Computed values

According to r²SCAN, chalcopyrite ZnSiSb₂ (gap: own, wavelength: 589, thickness: 500) has a theoretical height of the onset of absorption above the band gap of 0.32 eV, a theoretical Kane energy of the transition across the least direct gap of 5.45 eV, a refractive index at 589 nm of 4.95 and a birefringence at 589 nm of 0.266.

According to an independent-particle absorption spectrum (r2SCAN, shifted to HSE06's gap), monoclinic Hg₂MoO₄ [C2/c] has a theoretical height of the onset of absorption above the band gap of 0.46 eV, a birefringence at 589 nm of 0.640 and a refractive index at 589 nm of 2.40.

At the an independent-particle absorption spectrum (r2SCAN, shifted to HSE06's gap) level, triclinic Be₂Si₅H₁₀ [P1̄] shows a theoretical height of the onset of absorption above the band gap of 0.34 eV, a birefringence at 589 nm of 0.485 and a refractive index at 589 nm of 2.00.

At the an independent-particle absorption spectrum (r2SCAN, shifted to G0W0's gap) level, triclinic Hf₇ZrO₁₆ [P1] shows a theoretical height of the onset of absorption above the band gap of 0.29 eV, a birefringence at 230 nm of 0.084 and a refractive index at 230 nm of 2.33.

At the an independent-particle absorption spectrum (r2SCAN+U, shifted to HSE06's gap) level, tetragonal NbMoO₄ [P4̄2₁m] (gap: HSE06, wavelength: 633, thickness: 200) shows a theoretical height of the onset of absorption above the band gap of 0.04 eV, a refractive index at 633 nm of 2.81 and a birefringence at 633 nm of 0.524.

According to an independent-particle absorption spectrum (r2SCAN, shifted to HSE06's gap), monoclinic LuNbO₃ [P2₁] has a theoretical height of the onset of absorption above the band gap of 0.04 eV, a birefringence at 589 nm of 1.185 and a refractive index at 589 nm of 2.92.

At the an independent-particle absorption spectrum (r2SCAN+rVV10, shifted to HSE06's gap) level, hexagonal InS [P6₃/mmc] shows a theoretical height of the onset of absorption above the band gap of 0.08 eV, a birefringence at 589 nm of 0.238 and a refractive index at 589 nm of 2.77.

According to an independent-particle absorption spectrum (r2SCAN+U, shifted to G0W0's gap), triclinic Fe₂Pt₂O₇ [P1̄] (gap: G0W0, wavelength: 589, thickness: 500) has a theoretical height of the onset of absorption above the band gap of 0.27 eV, a refractive index at 589 nm of 3.02 and a birefringence at 589 nm of 0.167.

At the an independent-particle absorption spectrum (r2SCAN+D4, shifted to HSE06's gap) level, monoclinic Ge₅S₆ [C2/m] shows a theoretical height of the onset of absorption above the band gap of 0.09 eV, a birefringence at 589 nm of 0.040 and a refractive index at 589 nm of 2.56.

At the r2SCAN+U level, monoclinic Fe₄O₅ [P2₁] (gap: own, wavelength: 589, thickness: 30) shows a theoretical height of the onset of absorption above the band gap of 0.41 eV, a theoretical Kane energy of the transition across the least direct gap of 0.00 eV, a refractive index at 589 nm of 2.60 and a birefringence at 589 nm of 0.283.

According to an independent-particle absorption spectrum (r2SCAN, shifted to HSE06's gap), rhombohedral Ag₂TaNbO₆ [R3] has a theoretical height of the onset of absorption above the band gap of 0.08 eV, a birefringence at 589 nm of 0.066 and a refractive index at 589 nm of 2.39.

At the an independent-particle absorption spectrum (r2SCAN, shifted to HSE06's gap) level, orthorhombic GaAlTe₃ [Cmc2₁] (gap: HSE06, wavelength: 589, thickness: 500) shows a theoretical height of the onset of absorption above the band gap of 1.05 eV, a refractive index at 589 nm of 3.30 and a birefringence at 589 nm of 0.457.